First-principles data

Calculations on the electron-induced cleavage of a free IrCl3(OH) molecule into neutral IrCl3, the OH⁺ fragment ion and 2 outgoing electrons with r²SCAN-D4//ωB97X-D3(BJ) (remark: not checked against measurements) yield a thermochemical onset at 0 K of 15.82 eV.